Calculated properties

## ScGa (Cmcm), (100) surface, 4.0 Å film
HISS results
DOS within ~0.2 eV of EF: 1.193 states/eV per atom